With r2SCAN, we obtain for MgAu6Zn (P4/mmm) a bulk modulus of 136 GPa.
Calculations on RhLaSi2 (Cmcm) with r2SCAN yield a reflectance (450 nm) of 43 %, a reflectance (550 nm) of 47 %, a reflectance (633 nm) of 49 % and a reflectance (650 nm) of 49 %.
With r2SCAN, we obtain for PaHg (P-6m2) a states at the Fermi level of 1.45 per eV per atom.
Calculations on Al3MgLa2 (R-3m) with r2SCAN yield a shear modulus of 42.9 GPa, a Young's modulus of 104 GPa, a Poisson ratio of 0.21, a density of 4.51 g/cm³, a hydrostatic bulk modulus of 60.8 GPa and a universal anisotropy index of 0.02.
With r2SCAN+rVV10, we obtain for HgLa2I6 (P-31m) a field gradient Vzz (La) of -1.70 ×10²¹ V/m², a field gradient's asymmetry (La) of 0.00, a quadrupole coupling size (La) of 8.48 MHz, a highest NQR line (La) of 1.82 MHz, a field gradient Vzz (I) of -9.71 ×10²¹ V/m² and a field gradient's asymmetry (I) of 0.16.
Calculations on CsTlZrCl6 (P-31c) with r2SCAN+rVV10 yield a nearest neighbours (Zr–Cl) of 2.48 Å, a nearest neighbours (Tl–Cl) of 3.18 Å and a nearest neighbours (Cs–Cl) of 3.39 Å.
Calculations on Ti3AlN4 (Pm-3m) with r2SCAN yield a volume of 9.3 Å³/atom.
Calculations on FeCr2Ti3P6O24 (P1) with r2SCAN+U yield a distance to the next valence band of its spin of 0.52 eV and a distance to the valence top of the other spin of 0.09 eV.